According to HSE06, the CuLaZr (001) surface (Cmcm) (9.9 Å thick layer) has a near-Fermi-level density of states (DOS, window half-width ≈ 0.2 eV) of 0.835 states/eV per atom.
At the PBEsol level, the In2La3Mg3Pd (10-10) surface (P-62m) (13.2 Å thick layer) shows a near-Fermi-level density of states (DOS, window half-width ≈ 0.2 eV) of 1.141 states/eV per atom.